A surface O atom (bonded to H and Ti, and to Ti of the adsorbate; 0.3 Å above the adsorbate-free surface's top heavy atom) beside the adsorbed product of the step O-H* + TiI4 → O-TiI3* + HI on hydroxylated anatase TiO2(001) surface (4.7 terminal OH/nm²) (coverage 0.78 per nm²) was studied in r2SCAN+rVV10 (remark: the real surface's full reconstruction is left out; the product may have lower forms), where its bond length d(O-H) equals 0.97 angstrom, its bond length d(O-Ti) equals 1.93 angstrom and its r(O_surf–Ti_ads) equals 2.08 angstrom.